Simulation summary

We ran HLE17 on a neutral In vacancy (V_In) (site 1 of 2) in monoclinic ordered In0.5Ga0.5N (Cc) (32-atom cell) and found that its net μ_spin per cell is 2.996 μB and its maximum local spin moment is 0.654 μB.
We ran SevenNet-l3i5 (machine-learned potential) on a (110) slab of tetragonal Ru4WV5 (P4/mmm) (8.5 Å film) and found that its surface energy γ is 2.0 J/m².
We ran HSE06 on the (11-20) surface of K2CuIrH6 (P-3m1) (5.6 Å film) and found that its calculated band gap Eg is 2.8 eV.
We ran rev-vdW-DF2 on a 2D slab of monoclinic Pt2VS3Se3 (Cm) (1 layer) (remark: doubtful: the smearing may have much effect on the result) and found that its maximum local spin moment is 1.073 μB.
When a neutral Al vacancy (V_Al) (site 3 of 6) in trigonal Al3PSb2 (P3m1) (36-atom cell, from the pure elements) is calculated with SevenNet-0 (machine-learned potential), the formation enthalpy is 1.5 eV.
When tetragonal SnAuMg2 (P4/mmm) is calculated with PET-OMat-S (machine-learned potential), the V/N is 21 Å3/atom.
We ran r²SCAN+rVV10 on HfNi4P2 (P42/mnm) and found that its V/N is 12 Å3/atom.
We ran HISS on the (0001) surface of Co3Pd (P63/mmc) (8.2 Å film) and found that its calculated band gap Eg is 0.0 eV.
When a Hf-on-Ti substitution (Hf_Ti) (site 5 of 5) in orthorhombic VTi7Si8 (Pmmm) (7.14% Hf) is calculated with r2SCAN, the density of states within about 0.4 eV of the Fermi energy is 0.588 states/eV per atom.
When the (110) surface of Rb2ReBr6 (Fm-3m) (11.1 Å film) is calculated with r2SCAN (remark: not the ground state), the calculated band gap Eg is 1.6 eV.
When W substituting for Ti in TiFe3C (Pm-3m) (1 in 8) is calculated with HSE06, the ΔE_sub is 2.4 eV.
We ran HSE06 on monoclinic FeMn5Ni6 (C2/m) (remark: doubtful: it includes the strain energy of another functional's geometry) and found that its excess enthalpy over a mechanical mixture of P2/m NiFe and P2/m NiMn is 11.84 meV/atom.
We ran r²SCAN+D3(BJ)+SOC on a (100) slab of monoclinic Cu3SrGe2 (C2/m) (7.1 Å film) and found that its calculated band gap Eg is 0.0 eV.
When InAl3Ga2Se5S (Cm) is calculated with r²SCAN+D3(BJ), the density is 4.231 g/cm³, the ⟨dNN⟩ is 2.412 Å, the lattice parameter a is 16.40 Å, the lattice constant b is 3.763 Å, the length of lattice vector c is 11.93 Å and the β angle of the conventional unit cell is 125.6 °.
When a (11-20) slab of rhombohedral AlZn2PtY4 (R-3m) (7.5 Å film) is calculated with r²SCAN+SOC, the calculated band gap Eg is 0.0 eV.
We ran r2SCAN on an Ir-on-Te substitution (Ir_Te) (6-fold site) in rhombohedral Te4O9 (R-3) (1 in 16) (remark: doubtful: it includes the strain energy of another functional's geometry) and found that its ΔE_sub is 2.0 eV.
We ran HSE06 on the (001) surface of V11Ru (Immm) (12.5 Å film) and found that its calculated band gap Eg is 0.0 eV.
We ran LDA on a (110) slab of orthorhombic SnPb2S3 (Pmmn) (11.7 Å film) and found that its VBM depth below vacuum is 4.7 eV.
When hexagonal Y5As3 (P6_3/mcm) is calculated with PBEsol, the density of states within about 0.4 eV of the Fermi energy is 0.712 states/eV per atom.
We ran HSE06 on a (100) slab of orthorhombic MgBa2P2 (Cmc2_1) (6.6 Å film) and found that its ⟨dNN⟩ is 2.760 Å, its vertical distance between the film's topmost and bottommost nuclei is 4.589 Å and its shortest interatomic contact is 2.454 Å.
When a Co-on-Te substitution (Co_Te) (site 2 of 5) in rhombohedral Ga7Te10 (R32) (1 in 20) is calculated with HSE06 (remark: doubtful: it includes the strain energy of another functional's geometry), the ΔE_sub is 1.6 eV.
We ran MS-PBEl on a (100) slab of tetragonal Al2ZrSi (I4/mmm) (5.7 Å film) and found that its work function Φ is 4.4 eV.
We ran HISS+SOC on monoclinic In3Pt2Y2 (C2/m) and found that its density of states within about 0.2 eV of the Fermi energy is 0.551 states/eV per atom.
We ran r2SCAN on a Cd-on-W substitution (Cd_W) in delta-tungsten mononitride (1 in 18) and found that its ΔE_sub is 0.4 eV.